SnSi2Ge3 [Cmc21] by SevenNet-0 (machine-learned potential) => modulus of rigidity (Hill average) 21.47 GPa, modulus of elasticity (Hill average) 57.53 GPa, VRH Poisson's ratio 0.340, empirical Vickers hardness estimate 3.241 GPa, polycrystalline longitudinal elastic wave velocity vl 4.446 km s⁻¹, polycrystalline transverse sound velocity 2.188 km s⁻¹
Y5SbBi4 [I4/m], (100) surface plane, 9.8 Å slab by DFT (PBEsol) => work function Φ 4.05 eV
NiCo4 [C2/m], (100) surface plane, 3.5 Å slab by DFT (PBEsol) => density of states N(E) averaged over approximately EF ± 0.2 eV 1.325 states/eV per atom, spin polarization near EF -75.49 %, largest atomic spin magnetic moment 1.789 μB
MnFe6Ga6 [Immm] by r2SCAN meta-GGA => a-axis length 4.951 Å, length of lattice vector b 8.417 Å, length of lattice vector c 8.554 Å
CuNi4Co [P4/mmm] by DFT (PBEsol) => average volume per atom 10.5 A^3/atom
Pt3RhSb8 [R-3], neutral vacancy on the Pt sublattice, 24-atom supercell by WC => density of states N(E) averaged over approximately EF ± 0.4 eV 0.446 states/eV per atom
MoTi2V2C5 [R3m], neutral Ti-on-vanadium antisite defect (site 2 of 2), 40-atom supercell, elemental reference states by r2SCAN+SOC (remark: doubtful: it includes the strain energy of another functional's geometry) => ΔEf -1.00 eV
CoTi6S2 [P31m], neutral vacancy on the S sublattice, 27-atom supercell by HSE06 hybrid DFT => density of states N(E) averaged over approximately EF ± 0.4 eV 0.616 states/eV per atom
SnCu2Sc2 [Cmmm], (110) surface plane, 11.9 Å slab by DFT (PBEsol) => work function Φ 3.42 eV
AuAgK2S2 [C2/m] by PET-OMat-S+D3(BJ) (machine-learned potential) => formation energy -0.77 eV/atom
Ga2Pd3Mn [P4/mmm], neutral Mn-on-Ga antisite defect, 24-atom supercell by r2SCAN meta-GGA => density of states N(E) averaged over approximately EF ± 0.4 eV 0.402 states/eV per atom, spin polarization near EF -15.42 %, total magnetization of the cell 22.53 μB, largest atomic spin magnetic moment 4.271 μB
IrMnHf2 [P4/mmm], (110) surface plane, 11.2 Å slab by DFT-LDA => density of states N(E) averaged over approximately EF ± 0.2 eV 0.645 states/eV per atom, spin polarization near EF -34.65 %, largest atomic spin magnetic moment 2.869 μB
Ti2Hf2Se7Te [Pm], two-dimensional structure, 2 monolayers by rVV10 => work function Φ 5.33 eV
AuY6Se5 [C2/m], (010) surface plane, 6.1 Å slab by DFT (PBEsol) => theoretical E_gap 0.00 eV
PdRh3 [P4/mmm], (110) surface plane, 3.8 Å slab by HISS => work function Φ 5.01 eV
Hf3S2Se2Te2 [C2], neutral S-on-Te antisite defect, 27-atom supercell by HSE03 => theoretical widest band gap in the vicinity of the Fermi level 0.818 eV, theoretical E_LUMO − E_HOMO 0.818 eV
Co3Ti, (0001) surface slab, thickness ~8 Å, Mn replacing the outermost Ti atoms by DFT (PBEsol) => density of states N(E) averaged over approximately EF ± 0.2 eV 1.268 states/eV per atom, spin polarization near EF -13.42 %, largest atomic spin magnetic moment 2.031 μB
ZnCdMg2S4 [Cm], (010) surface plane, 9.9 Å slab by r2SCAN meta-GGA => electron affinity 3.35 eV
Al3In3N2As4 [P3m1], Ge incorporated on the As sublattice (site 3 of 4), 1 out of 12 by r2SCAN+SOC (remark: doubtful: it includes the strain energy of another functional's geometry) => substitution energy 2.08 eV
α-ferric oxide by PBEsol+DMFT => largest persistent d-electron local moment in the paramagnet 4.715 μB, largest instantaneous d-electron local moment 4.741 μB
Au3CuIn2 [P4mm], Al substituting for In (next to 6 Au and 4 Cu), 1 in 8 by DFT (PBEsol) => density of states N(E) averaged over approximately EF ± 0.4 eV 0.328 states/eV per atom
TiHf2C2N [P3m1], neutral Ti vacancy, 24-atom cell by HSE06 hybrid DFT => density of states N(E) averaged over approximately EF ± 0.4 eV 0.159 states/eV per atom
Zr6N [C2/m], P incorporated on the N sublattice, 1 out of 4 by MACE-MPA-0 (machine-learned potential) => substitution energy 2.15 eV
Sc9ZrAl2 [P4/mmm], neutral Al-on-Sc antisite (site 3 of 4), 24-atom cell, from the pure elements by PET-OMat-S (machine-learned potential) => ΔEf -0.58 eV
Sc2Pd2Ag [P4/mbm], (100) surface, 11.0 Å film by HISS => work function Φ 3.64 eV
MnSnAgTe3 [P21/m], (010) surface plane, 8.1 Å slab by DFT (PBEsol) => density of states N(E) averaged over approximately EF ± 0.2 eV 0.326 states/eV per atom, spin polarization near EF 97.21 %, largest atomic spin magnetic moment 3.756 μB
HfGe2SiO8 [C2/m], neutral Si-on-Ge antisite defect, 24-atom supercell, elemental reference states by MACE-MPA-0 (machine-learned potential) => ΔEf -2.62 eV
SnNiAuIn [P3m1], neutral Sn self-interstitial, 36-atom supercell, elemental reference states by GAM (remark: doubtful: it includes the strain energy of another functional's geometry) => ΔEf 1.34 eV
CdPb3S2Se2 [R-3m] by PET-MAD-S 1.6 (machine-learned potential) => average volume per atom 26.3 A^3/atom
AgPdSrBa [C2] by HSE06 hybrid DFT => theoretical E_gap 0.00 eV
Y6C2N [C2/m] by PET-MAD-S 1.6 (machine-learned potential) => average volume per atom 22.6 A^3/atom
VWO4 [I41md], (110) surface plane, 4.7 Å slab by r2SCAN meta-GGA (remark: doubtful) => largest atomic spin magnetic moment 1.369 μB